DFT results

monoclinic C5Ge3PbSi7 (Pm) by LAK → DOS within ~0.4 eV of E_F 0.177 states/eV per atom